DFT results

According to PBEsol+SOC, MgPo (space group F-43m) has a calculated minimum vertical band gap of 0.332 eV.
At the r²SCAN level, triclinic CuAg3Si2Se6 (space group P1, triclinic) shows a cell volume per atom of 23.7 Å³ per atom.